First-principles data

- a Σ27(552) grain boundary in Mo: r²SCAN (VASP, on a learned potential's structure, cutoff ev: 450, mesh ang: 45, semicore: True) boundary energy 2.273 J/m²
- intergranular boundary parallel to (213̄0) in Ru: r²SCAN boundary energy 1.869 J/m², excess volume 0.314 Å
- a Σ9(114) grain boundary in Cu, second form: r²SCAN (our DFT code, on a learned potential's structure, coarse mesh) boundary energy 0.779 J/m²